Relaxed structures from a DFT study of Ge on Y's site in Y2O3 (Ia-3)

They can include metastable forms and reference structures, such as a clean host or a free molecule. Learned potentials proposed many of the starting structures, and made any amorphous part.

A periodic cell (GeO96Y63, charge -3), relaxed in HSE06:
160
Lattice="0 -10.6089 -10.6089 -10.6089 10.6089 0 10.6089 0 -10.6089" pbc="T T T"
O 6.788 -6.684 -20.171
O 9.479 -9.125 -19.794
O 1.374 -1.045 -19.686
Y 7.605 -5.302 -18.564
Y -2.308 0.001 -18.562
Y 5.29 -2.633 -18.237
Y -0.003 2.649 -18.248
O 9.217 -6.358 -17.406
O 3.92 -4.254 -17.409
O 1.378 1.05 -17.393
O 6.339 -6.798 -17.299
O 1.037 -3.815 -17.284
O -1.027 -1.489 -17.281
O 6.784 -3.923 -16.965
O 3.808 -1.377 -16.949
O -1.489 1.376 -16.931
Y 7.938 -7.613 -15.896
Y 0.016 -5.333 -15.884
Y 5.302 -5.324 -15.9
Y 2.652 -3.003 -15.92
Y -2.635 -2.307 -15.913
Y 0.002 0.008 -15.918
Y 2.646 2.306 -15.916
O 3.793 -6.691 -14.863
O -1.476 -3.913 -14.867
O 9.108 -3.93 -14.887
O 1.5 -1.376 -14.868
O -3.8 1.362 -14.87
O 3.985 -9.593 -14.544
O 4.264 -3.807 -14.54
O -4.233 -1.503 -14.544
O 6.323 -1.49 -14.541
O 1.047 1.49 -14.527
O -1.047 3.803 -14.531
O 6.675 -6.346 -14.434
O 1.389 -4.244 -14.427
O -1.361 -1.045 -14.422
O 3.919 1.043 -14.413
Y 0.006 -2.655 -13.61
Y 5.226 -8.024 -13.534
Y 3.02 -5.296 -13.252
Y -2.976 0.004 -13.259
Y 2.302 0.003 -13.261
Y 7.58 0.001 -13.264
Y -2.312 5.305 -13.27
Y -2.296 -5.308 -13.25
Y 0.028 -8.01 -12.88
Y -5.29 -2.658 -12.923
Y 5.302 -2.648 -12.911
Ge -7.666 0.448 -12.908
Y 0.005 2.657 -12.91
O 1.406 -6.309 -12.125
O -3.925 -4.264 -12.083
O 6.675 -4.243 -12.105
O -6.624 -1.122 -12.099
O 3.92 -1.031 -12.101
O -1.337 1.035 -12.102
O 1.393 4.254 -12.099
O 4.337 -6.66 -12.001
O -1.044 -3.804 -11.99
O 1.048 -1.486 -11.993
O -4.138 1.525 -11.997
O 6.314 1.495 -11.981
O 4.262 3.81 -11.984
O -1.099 6.737 -12.014
O -3.797 -1.368 -11.675
O 6.782 -1.381 -11.651
O 1.504 1.382 -11.653
O -1.468 3.917 -11.656
O -1.501 -6.681 -11.639
O 3.819 -3.882 -11.645
O 1.114 -8.965 -11.212
Y 2.723 -7.674 -10.687
Y 10.589 -0.048 -10.654
Y -5.389 0.114 -10.699
Y -5.308 -5.3 -10.608
Y 0.023 -5.33 -10.609
Y 5.31 -5.278 -10.594
Y -2.656 -2.986 -10.614
Y -7.995 -2.303 -10.642
Y 2.647 -2.298 -10.605
Y 0.007 0 -10.602
Y 5.298 0 -10.604
Y -2.627 2.316 -10.597
Y 7.962 2.296 -10.607
Y 2.647 3.005 -10.605
Y 0.01 5.335 -10.637
Y -2.634 7.607 -10.624
O 1.491 -3.911 -9.579
O -1.482 -1.376 -9.584
O 3.8 1.375 -9.573
O -3.788 3.946 -9.553
O -6.782 1.411 -9.456
O 1.506 6.669 -9.541
O -1.541 9.208 -9.511
O 1.028 -6.74 -9.191
O -4.266 -3.812 -9.23
O -6.361 -1.458 -9.231
O 4.263 -1.5 -9.233
O -1.021 1.483 -9.232
O 1.035 3.811 -9.238
O -4.227 6.812 -9.218
O -1.388 -4.253 -9.118
O 1.381 -1.051 -9.117
O 6.656 1.034 -9.113
O -3.92 1.082 -9.128
O -6.658 4.268 -9.12
O 3.92 4.257 -9.119
O -1.364 6.339 -9.128
Y -0.01 -2.651 -8.29
Y 5.296 2.646 -8.308
Y -5.292 2.662 -8.288
Y 0.007 7.963 -8.31
Y 2.299 -5.326 -7.98
Y -7.612 0.002 -7.965
Y -2.32 0.005 -7.964
Y -2.98 5.311 -7.952
Y 2.3 5.305 -7.956
Y 3.001 -0.009 -7.943
Y 0.002 2.644 -7.598
Y -5.298 7.946 -7.609
O -3.95 -1.034 -6.8
O 1.383 1.042 -6.835
O -1.368 4.272 -6.781
O -6.665 6.328 -6.817
O -3.909 9.537 -6.805
O 1.035 -3.872 -6.726
O -1.106 -1.486 -6.719
O 4.273 1.468 -6.72
O -4.24 3.827 -6.671
O -6.339 1.508 -6.65
O 3.837 -1.402 -6.369
O -1.537 1.4 -6.39
O 1.501 3.936 -6.375
O -9.119 3.911 -6.339
O -3.802 6.681 -6.339
Y -0.003 -5.304 -5.306
Y -2.646 -2.298 -5.309
Y -5.312 0.003 -5.307
Y 2.615 2.29 -5.29
Y -2.639 3.007 -5.289
Y -5.306 5.307 -5.306
Y -7.984 7.598 -5.323
Y -5.285 10.595 -5.331
Y 0.015 0.032 -5.243
O 1.226 -1.597 -4.601
O -3.829 1.392 -4.259
O -6.793 3.919 -4.262
O 0.86 1.765 -4.121
O -1.102 3.87 -3.9
O -6.337 6.782 -3.926
O -1.433 -1.025 -3.805
O -3.943 4.27 -3.798
O -9.218 6.297 -3.811
Y 0.044 -2.592 -3.021
Y -5.31 2.656 -3
Y -7.602 5.309 -2.658
O -1.452 1.022 -1.503
O -9.772 8.839 -1.163
O -6.796 6.666 -1.043

A periodic cell (GeO96Y63, charge -2, net moment 1 μB), relaxed in HSE06:
160
Lattice="0 -10.6089 -10.6089 -10.6089 10.6089 0 10.6089 0 -10.6089" pbc="T T T"
Y 5.298 -5.298 -21.215
O 6.78 -6.683 -20.168
O 9.476 -9.12 -19.791
O 1.376 -1.054 -19.691
Y 7.605 -5.303 -18.565
Y -2.31 0.001 -18.561
Y 5.295 -2.639 -18.231
Y -0.005 2.65 -18.244
O 9.221 -6.355 -17.407
O 3.921 -4.258 -17.408
O 1.378 1.05 -17.402
O 6.343 -6.797 -17.294
O 1.038 -3.82 -17.287
O -1.029 -1.491 -17.28
O 6.783 -3.922 -16.964
O 3.805 -1.379 -16.966
O -1.487 1.378 -16.931
Y 7.956 -7.608 -15.907
Y 0.011 -5.331 -15.886
Y 5.302 -5.313 -15.912
Y 2.65 -3.003 -15.92
Y -2.631 -2.315 -15.915
Y 0.004 0.005 -15.917
Y 2.645 2.306 -15.918
O 3.815 -6.707 -14.86
O -1.475 -3.918 -14.865
O 9.112 -3.925 -14.884
O 1.5 -1.379 -14.868
O -3.799 1.374 -14.869
O 3.998 -9.631 -14.478
O 4.262 -3.816 -14.54
O -4.23 -1.502 -14.542
O 6.32 -1.493 -14.542
O 1.045 1.49 -14.529
O -1.045 3.811 -14.531
O 6.679 -6.35 -14.426
O 1.391 -4.251 -14.426
O -1.365 -1.046 -14.419
O 3.916 1.043 -14.421
Y 5.297 -7.963 -13.574
Y 0.007 -2.656 -13.609
Y -2.297 -5.313 -13.252
Y 3.014 -5.304 -13.254
Y -2.984 0 -13.262
Y 2.303 0.002 -13.261
Y 7.577 -0.001 -13.263
Y -2.299 5.317 -13.266
Y 0.016 -8.005 -12.87
Y -5.282 -2.67 -12.934
Y 5.299 -2.652 -12.912
Ge -7.639 0.419 -12.939
Y 0.004 2.657 -12.912
O -6.626 -1.06 -12.161
O 1.4 -6.307 -12.113
O -3.924 -4.262 -12.087
O 6.675 -4.255 -12.106
O 3.917 -1.038 -12.1
O -1.357 1.04 -12.101
O 1.389 4.255 -12.098
O 4.314 -6.718 -11.996
O -1.044 -3.806 -11.988
O 1.045 -1.486 -11.991
O -4.193 1.509 -11.993
O 6.309 1.492 -11.98
O 4.258 3.818 -11.984
O -1.083 6.755 -12.003
O -3.806 -1.371 -11.659
O 1.497 1.382 -11.654
O -1.476 3.918 -11.656
O -1.506 -6.678 -11.634
O 3.816 -3.902 -11.648
O 6.778 -1.386 -11.649
O 1.113 -8.967 -11.213
Y 2.667 -7.635 -10.636
Y 0.012 -5.318 -10.607
Y 5.307 -5.292 -10.6
Y -2.651 -2.994 -10.609
Y -8.004 -2.3 -10.64
Y 2.646 -2.302 -10.605
Y 0.005 -0.001 -10.603
Y 5.294 -0.002 -10.602
Y 10.577 -0.037 -10.64
Y -5.321 0.059 -10.631
Y -2.631 2.312 -10.602
Y 7.951 2.297 -10.604
Y 2.646 3.004 -10.604
Y 0.005 5.325 -10.629
Y -2.643 7.604 -10.617
O 1.488 -3.91 -9.572
O -1.484 -1.376 -9.577
O 3.797 1.377 -9.562
O -3.798 3.931 -9.558
O 1.503 6.677 -9.555
O -6.775 1.396 -9.512
O -1.541 9.205 -9.511
O -6.348 -1.465 -9.251
O 1.041 -6.74 -9.193
O -4.265 -3.811 -9.229
O 4.259 -1.502 -9.23
O -1.029 1.488 -9.231
O 1.037 3.814 -9.232
O -4.239 6.796 -9.223
O -1.388 -4.252 -9.115
O 1.38 -1.046 -9.117
O 6.652 1.035 -9.107
O -3.919 1.059 -9.128
O -6.668 4.266 -9.112
O 3.918 4.261 -9.118
O -1.369 6.336 -9.124
Y -0.007 -2.647 -8.289
Y 5.293 2.648 -8.302
Y -5.298 2.661 -8.295
Y 0.001 7.959 -8.305
Y 2.299 -5.311 -7.964
Y -7.617 0.004 -7.971
Y -2.985 5.303 -7.953
Y 2.297 5.304 -7.956
Y -2.304 0.003 -7.949
Y 3 -0.009 -7.94
Y 0.002 2.644 -7.598
Y -5.299 7.942 -7.611
O -3.944 -1.036 -6.802
O 1.385 1.045 -6.818
O -1.369 4.268 -6.782
O -6.667 6.334 -6.811
O -3.909 9.536 -6.8
O 1.038 -3.852 -6.712
O -1.088 -1.484 -6.705
O -6.348 1.501 -6.671
O 4.273 1.47 -6.693
O -4.246 3.817 -6.678
O 3.843 -1.397 -6.362
O -1.522 1.399 -6.377
O 1.505 3.928 -6.361
O -9.121 3.916 -6.339
O -3.802 6.677 -6.343
Y 0.001 -5.299 -5.303
Y -2.645 -2.296 -5.305
Y -5.314 0.002 -5.31
Y 2.615 2.289 -5.287
Y -2.642 3.004 -5.29
Y -5.306 5.302 -5.308
Y -7.979 7.607 -5.313
Y -5.272 10.586 -5.34
Y 0.022 0.027 -5.234
O 1.288 -1.548 -4.527
O -3.833 1.388 -4.262
O -6.796 3.919 -4.261
O 0.918 1.707 -4.056
O -1.091 3.856 -3.902
O -6.333 6.782 -3.927
O -1.427 -1.027 -3.804
O -3.941 4.267 -3.801
O -9.218 6.308 -3.81
Y 0.046 -2.588 -3.015
Y -5.313 2.655 -3
Y -7.605 5.31 -2.657
O -1.456 1.024 -1.498
O -9.715 8.927 -1.215
O -6.792 6.692 -1.051

A periodic cell (GeO96Y63, charge -1), relaxed in HSE06:
160
Lattice="0 -10.6089 -10.6089 -10.6089 10.6089 0 10.6089 0 -10.6089" pbc="T T T"
Ge -0.132 -0.144 -20.914
O 6.802 -6.7 -20.182
O 9.602 -9.243 -19.835
O 1.281 -1.022 -19.704
Y 7.604 -5.312 -18.576
Y -2.329 -0.007 -18.524
Y 5.291 -2.651 -18.224
Y 0.01 2.633 -18.228
O 9.222 -6.376 -17.423
O 3.917 -4.261 -17.402
O 1.372 1.041 -17.388
O 6.343 -6.802 -17.298
O 1.049 -3.824 -17.281
O -1.05 -1.503 -17.265
O 6.779 -3.933 -16.968
O 3.795 -1.377 -16.966
O -1.496 1.373 -16.95
Y 7.946 -7.614 -15.913
Y 0.007 -5.315 -15.895
Y 5.297 -5.313 -15.917
Y 10.597 -5.316 -15.93
Y 2.654 -3 -15.909
Y -2.657 -2.314 -15.892
Y -0.004 -0.003 -15.901
Y 5.292 -0.002 -15.922
Y 2.645 2.305 -15.909
O 3.802 -6.693 -14.872
O 9.093 -3.955 -14.896
O -1.484 -3.923 -14.859
O 1.49 -1.377 -14.865
O -3.82 1.375 -14.871
O 6.324 -1.499 -14.555
O 4.265 -3.814 -14.536
O -4.256 -1.493 -14.523
O 1.038 1.49 -14.526
O -1.053 3.802 -14.537
O 3.922 -9.586 -14.449
O 6.673 -6.358 -14.426
O 1.388 -4.248 -14.424
O -1.382 -1.043 -14.41
O 3.911 1.044 -14.428
Y 5.278 -7.971 -13.612
Y 0.002 -2.653 -13.604
Y 3.006 -5.298 -13.254
Y -3.007 0.002 -13.253
Y 2.303 0.002 -13.257
Y 7.611 0.022 -13.281
Y -2.31 5.3 -13.27
Y -2.284 -5.316 -13.24
Y 0.043 -7.993 -12.909
Y -5.299 -2.649 -12.899
Y 5.308 -2.645 -12.917
Y -0.003 2.656 -12.909
O 1.391 -6.266 -12.076
O -3.913 -4.261 -12.094
O 6.69 -4.252 -12.1
O -6.627 -1.03 -12.091
O 3.924 -1.044 -12.102
O -1.382 1.049 -12.099
O 1.378 4.266 -12.098
O 4.289 -6.766 -11.994
O -1.041 -3.795 -11.983
O 1.047 -1.485 -11.988
O -4.261 1.496 -11.989
O 6.284 1.487 -11.979
O 4.248 3.82 -11.994
O -1.06 6.784 -11.999
O 1.712 -9.088 -11.87
O 3.826 -3.911 -11.651
O 6.806 -1.378 -11.652
O 1.489 1.385 -11.653
O -1.489 3.926 -11.654
O -1.478 -6.643 -11.604
O -3.8 -1.375 -11.64
Y 7.99 2.275 -10.664
Y 2.658 -7.606 -10.642
Y 0.008 -5.299 -10.606
Y 5.307 -5.297 -10.605
Y -2.65 -2.999 -10.605
Y -7.965 -2.321 -10.633
Y 2.653 -2.304 -10.607
Y -5.317 0.008 -10.605
Y -0.002 0.002 -10.607
Y 5.308 -0.003 -10.611
Y -2.656 2.308 -10.609
Y 2.654 3.003 -10.609
Y 0.003 5.316 -10.617
Y -2.649 7.608 -10.628
O 1.502 -3.916 -9.552
O -1.487 -1.373 -9.571
O 3.815 1.377 -9.568
O -3.808 3.931 -9.559
O -6.79 1.394 -9.546
O 1.486 6.683 -9.541
O -1.484 9.226 -9.503
O 1.037 -6.805 -9.225
O -4.269 -3.817 -9.231
O -6.369 -1.466 -9.213
O 4.258 -1.499 -9.227
O -1.046 1.494 -9.235
O 1.042 3.816 -9.233
O -4.246 6.805 -9.229
O -1.386 -4.244 -9.103
O 1.38 -1.041 -9.124
O 6.699 1.03 -9.12
O -3.922 1.059 -9.116
O -6.666 4.28 -9.109
O 3.927 4.254 -9.119
O -1.382 6.348 -9.122
Y -0.002 -2.649 -8.303
Y 5.316 2.642 -8.318
Y -5.307 2.66 -8.3
Y -0.006 7.924 -8.266
Y 2.304 -5.313 -7.962
Y -7.625 0.016 -7.966
Y -2.312 0.003 -7.96
Y 3.001 -0.003 -7.958
Y 2.306 5.294 -7.953
Y -3 5.303 -7.95
Y -0.005 2.653 -7.61
Y -5.309 7.949 -7.605
O -3.939 -1.046 -6.807
O 1.375 1.045 -6.824
O -1.38 4.269 -6.788
O -6.683 6.338 -6.793
O -3.931 9.548 -6.78
O 1.036 -3.83 -6.697
O -1.07 -1.498 -6.702
O -6.367 1.493 -6.688
O 4.266 1.478 -6.695
O -4.256 3.816 -6.673
O 3.817 -1.392 -6.358
O -1.507 1.388 -6.365
O -9.129 3.908 -6.359
O 1.489 3.918 -6.352
O -3.815 6.681 -6.342
Y -2.664 -2.312 -5.311
Y -0.012 -0.007 -5.31
Y 2.64 2.281 -5.305
Y -2.643 3.002 -5.283
Y -5.303 5.304 -5.293
Y -7.97 7.599 -5.314
Y -5.319 10.599 -5.297
O 1.454 -1.397 -4.354
O -3.846 1.385 -4.283
O -6.801 3.929 -4.26
O 1.017 1.474 -3.984
O -1.029 3.835 -3.919
O -9.233 6.311 -3.851
O -6.35 6.8 -3.918
O -1.4 -1.062 -3.833
O -3.921 4.261 -3.799
Y 0.014 -2.662 -3.024
Y -5.315 2.65 -3.001
Y 2.293 -0.037 -2.631
Y -7.613 5.322 -2.65
O -1.538 1.267 -1.701
O -9.332 8.863 -1.548
O -6.771 6.676 -1.03
Y -5.292 5.292 -0.007

A periodic cell (GeO96Y63, net moment 1 μB), relaxed in HSE06:
160
Lattice="0 -10.6089 -10.6089 -10.6089 10.6089 0 10.6089 0 -10.6089" pbc="T T T"
O 6.78 -6.695 -20.159
O 9.55 -9.133 -19.827
O 1.386 -1.04 -19.729
Y 7.61 -5.309 -18.558
Y -2.312 -0.008 -18.558
Y 5.3 -2.655 -18.216
Y -0.005 2.645 -18.219
O 9.218 -6.363 -17.39
O 3.919 -4.262 -17.398
O 1.377 1.032 -17.384
O 6.329 -6.812 -17.273
O 1.046 -3.811 -17.298
O -1.047 -1.503 -17.285
O 3.812 -1.377 -16.955
O 6.775 -3.928 -16.945
O -1.508 1.359 -16.939
Y 7.949 -7.617 -15.905
Y 5.299 -5.314 -15.91
Y 2.655 -3.002 -15.923
Y -2.652 -2.311 -15.897
Y -0.01 -0.003 -15.908
Y 2.65 2.303 -15.909
O 3.79 -6.679 -14.854
O 9.12 -3.919 -14.873
O 1.484 -1.396 -14.859
O -3.828 1.378 -14.857
O -1.474 -3.915 -14.817
O 4.25 -3.82 -14.518
O -4.256 -1.489 -14.524
O 6.346 -1.492 -14.536
O 1.043 1.485 -14.528
O -1.045 3.82 -14.532
O 3.915 -9.56 -14.424
O 6.675 -6.351 -14.411
O 1.39 -4.265 -14.434
O -1.375 -1.059 -14.399
O 3.927 1.041 -14.422
Y 5.288 -7.956 -13.602
Y 0.036 -2.659 -13.612
Y -2.305 -5.355 -13.257
Y 3.003 -5.269 -13.254
Y -3.001 -0.001 -13.251
Y 2.302 0.01 -13.264
Y 7.607 -0.004 -13.259
Y -2.301 5.308 -13.265
Y -0.056 -7.943 -12.877
Y -5.288 -2.652 -12.903
Y 5.314 -2.649 -12.911
Y 0.002 2.659 -12.914
O 6.689 -4.258 -12.103
O -3.867 -4.246 -12.086
O 3.909 -1.054 -12.094
O -6.679 -1.037 -12.1
O -1.378 1.051 -12.099
O 1.385 4.266 -12.104
O 4.208 -6.778 -11.998
O 1.039 -1.479 -11.999
O -4.265 1.497 -11.984
O 6.336 1.471 -11.986
O 4.264 3.816 -11.995
O -1.039 6.8 -11.995
O 1.255 -6.126 -11.942
O -0.821 -3.971 -11.864
O -1.622 -6.79 -11.787
O 1.477 -9.171 -11.667
O 6.789 -1.385 -11.652
O 1.493 1.385 -11.656
O -1.486 3.929 -11.655
O 3.825 -3.914 -11.648
O -3.801 -1.388 -11.639
Ge 0.15 -5.154 -10.76
Y 0 -10.6 -10.598
Y 2.648 -7.61 -10.559
Y -2.639 -3.036 -10.552
Y -7.949 -2.298 -10.612
Y 2.645 -2.301 -10.645
Y -5.296 -0.004 -10.604
Y 0.001 0.007 -10.609
Y 5.301 -0.005 -10.6
Y -2.647 2.308 -10.612
Y 7.949 2.306 -10.604
Y 2.656 3.003 -10.612
Y -5.298 5.304 -10.61
Y 0.005 5.309 -10.614
Y -2.646 7.61 -10.611
O 1.333 -4.049 -9.788
O -1.495 -1.35 -9.589
O -6.785 1.385 -9.563
O 3.802 1.371 -9.562
O -3.807 3.927 -9.573
O 1.495 6.69 -9.57
O -1.485 9.227 -9.564
O -4.296 -3.816 -9.236
O -6.352 -1.482 -9.225
O 4.245 -1.514 -9.235
O -1.036 1.498 -9.231
O 1.046 3.819 -9.234
O -4.254 6.795 -9.232
O 1.178 -6.926 -9.123
O 1.389 -1.096 -9.135
O 6.664 1.025 -9.102
O -3.919 1.053 -9.118
O -6.655 4.284 -9.114
O 3.923 4.259 -9.124
O -1.375 6.351 -9.123
O -1.487 -4.125 -8.986
Y -0.051 -2.656 -8.304
Y 5.297 2.645 -8.297
Y -5.296 2.657 -8.304
Y 0.003 7.961 -8.308
Y 2.268 -5.361 -7.97
Y -7.61 0.009 -7.954
Y -2.305 0.008 -7.962
Y 2.993 -0.016 -7.957
Y -2.997 5.307 -7.962
Y 2.305 5.306 -7.963
Y 0.002 2.657 -7.612
Y -5.305 7.947 -7.608
O -3.925 -1.043 -6.8
O 1.375 1.04 -6.802
O -1.378 4.268 -6.802
O -6.692 6.335 -6.808
O -3.927 9.552 -6.781
O 1.058 -3.827 -6.742
O -1.046 -1.48 -6.689
O -6.348 1.496 -6.684
O 4.247 1.477 -6.682
O -4.252 3.814 -6.69
O 3.815 -1.39 -6.353
O -1.491 1.386 -6.357
O 1.49 3.927 -6.355
O -9.12 3.932 -6.314
O -3.807 6.679 -6.344
Y -0.011 -5.304 -5.313
Y -2.655 -2.305 -5.313
Y -5.301 0.003 -5.308
Y -0.005 0.009 -5.3
Y 2.642 2.304 -5.304
Y -2.647 3 -5.313
Y -5.309 5.3 -5.313
Y -0.001 5.306 -5.311
Y -7.957 7.599 -5.321
Y -5.309 10.605 -5.3
O 1.491 -1.375 -4.267
O -3.809 1.38 -4.261
O -6.787 3.92 -4.257
O -1.021 3.81 -3.954
O 1.03 1.504 -3.917
O -6.342 6.796 -3.93
O -1.384 -1.047 -3.822
O -3.919 4.259 -3.824
O -9.228 6.355 -3.831
Y 0.004 -2.644 -3.006
Y -5.296 2.649 -2.999
Y 2.294 0.016 -2.652
Y -7.603 5.308 -2.66
O -1.373 1.009 -1.489
O -9.559 9.135 -1.381
O -6.778 6.686 -1.051
Y -5.296 5.294 0

A periodic cell (GeO96Y63, charge +1), relaxed in HSE06:
160
Lattice="0 -10.6089 -10.6089 -10.6089 10.6089 0 10.6089 0 -10.6089" pbc="T T T"
O 6.802 -6.689 -20.175
O 9.599 -9.135 -19.847
O 1.38 -1.032 -19.691
Y 7.617 -5.304 -18.566
Y -2.298 0.008 -18.57
Y 5.315 -2.649 -18.222
Y 0.006 2.649 -18.214
O 9.236 -6.341 -17.392
O 3.932 -4.258 -17.403
O 1.381 1.049 -17.39
O 6.357 -6.793 -17.292
O 1.044 -3.811 -17.284
O -1.061 -1.49 -17.293
O 6.802 -3.92 -16.956
O 3.825 -1.385 -16.96
O -1.498 1.383 -16.954
Y 7.953 -7.609 -15.912
Y 5.31 -5.303 -15.918
Y 2.654 -3.002 -15.913
Y -2.655 -2.307 -15.912
Y -0.003 0 -15.908
Y 2.651 2.305 -15.907
O 3.822 -6.716 -14.862
O -1.491 -3.917 -14.874
O 9.128 -3.919 -14.856
O 1.485 -1.384 -14.871
O -3.893 1.377 -14.865
O 4.259 -3.827 -14.532
O -4.281 -1.494 -14.533
O 6.377 -1.488 -14.53
O 1.042 1.488 -14.529
O -1.043 3.82 -14.533
O 6.674 -6.364 -14.411
O 1.378 -4.272 -14.412
O -1.399 -1.039 -14.42
O 3.929 1.045 -14.423
O 3.747 -9.659 -14.278
Y 5.296 -7.937 -13.594
Y -0.004 -2.65 -13.611
Y -2.306 -5.304 -13.261
Y 2.997 -5.309 -13.267
Y -3.026 0 -13.261
Y 2.304 0 -13.261
Y 7.629 0 -13.261
Y -2.306 5.304 -13.262
Y 0.011 -7.979 -13.004
Y -5.313 -2.672 -12.928
Y 5.307 -2.65 -12.919
Y -0.004 2.65 -12.912
O -6.862 -0.951 -12.244
O 1.76 -9.516 -12.078
O 1.396 -6.444 -12.104
O 6.676 -4.258 -12.097
O -3.935 -4.245 -12.112
O 3.929 -1.045 -12.1
O -1.399 1.039 -12.103
O 1.378 4.272 -12.11
O 4.274 -6.786 -11.982
O -1.043 -3.82 -11.989
O 1.042 -1.488 -11.993
O -4.281 1.494 -11.989
O 6.377 1.488 -11.993
O 4.259 3.827 -11.99
O -1.077 6.766 -11.997
O -1.481 -6.69 -11.667
O 3.806 -3.93 -11.661
O -3.893 -1.377 -11.657
O 6.806 -1.378 -11.658
O 1.485 1.384 -11.651
O -1.491 3.917 -11.649
Y 2.703 -7.613 -10.626
Y -5.299 -5.306 -10.604
Y 0 -5.327 -10.62
Y 5.31 -5.29 -10.611
Y -2.656 -3 -10.611
Y -8.008 -2.333 -10.585
Y 2.651 -2.305 -10.616
Y -5.318 0.032 -10.593
Y -0.003 0 -10.615
Y 5.316 0.001 -10.613
Y -2.655 2.307 -10.611
Y 7.987 2.303 -10.612
Y 2.654 3.001 -10.609
Y -0.005 5.303 -10.608
Y -2.653 7.606 -10.612
Y 0.002 10.524 -10.636
O 1.49 -3.938 -9.564
O -1.498 -1.383 -9.569
O -6.826 1.379 -9.571
O 3.825 1.385 -9.562
O -3.822 3.923 -9.56
O -1.486 9.234 -9.572
O 1.49 6.673 -9.54
O 1.067 -6.832 -9.253
O -6.345 -1.48 -9.265
O -4.252 -3.816 -9.231
O 4.264 -1.491 -9.231
O -1.061 1.49 -9.229
O 1.044 3.811 -9.238
O -4.264 6.797 -9.225
O -1.373 -4.268 -9.131
O 1.381 -1.049 -9.133
O -3.95 1.033 -9.129
O 6.697 1.046 -9.12
O -6.701 4.247 -9.143
O 3.932 4.258 -9.119
O -1.383 6.353 -9.118
Y 0.006 -2.649 -8.308
Y 5.315 2.649 -8.3
Y -5.306 2.656 -8.297
Y -0.005 7.953 -8.292
Y 2.298 -5.304 -7.957
Y -2.298 -0.008 -7.953
Y 2.998 0.005 -7.975
Y -2.999 5.305 -7.957
Y 2.314 5.304 -7.957
Y -7.611 -0.005 -7.939
Y -0.005 2.656 -7.622
Y -5.306 7.953 -7.616
O -3.912 -1.046 -6.794
O 1.38 1.032 -6.832
O -1.383 4.256 -6.795
O -6.701 6.362 -6.771
O -3.95 9.576 -6.785
O 1.067 -3.777 -6.661
O -1.01 -1.474 -6.675
O -6.345 1.491 -6.683
O -4.264 3.812 -6.688
O 4.264 1.48 -6.649
O 1.49 3.936 -6.374
O -3.823 6.686 -6.354
O 3.783 -1.379 -6.343
O -1.487 1.375 -6.341
O -9.119 3.938 -6.349
Y 0 -5.282 -5.293
Y -2.622 -2.303 -5.301
Y -5.293 -0.001 -5.301
Y 5.291 -0.032 -5.321
Y 0.002 0.085 -5.278
Y 2.601 2.332 -5.329
Y -2.653 3.003 -5.301
Y -5.299 5.29 -5.303
Y -0.005 5.306 -5.306
Y -7.906 7.613 -5.287
O -3.803 1.378 -4.256
O -6.803 3.93 -4.253
O 0.902 1.701 -4.13
O -1.077 3.843 -3.916
O -6.335 6.786 -3.932
O 1.76 -1.093 -3.836
O -1.323 -1.041 -3.811
O -3.933 4.258 -3.816
O -9.213 6.443 -3.81
Y -5.301 2.65 -2.994
Y 0.011 -2.63 -2.91
Ge 2.586 0 -2.652
Y -7.612 5.309 -2.647
O -1.323 1.041 -1.494
O -9.706 8.908 -1.175
O -6.787 6.716 -1.052
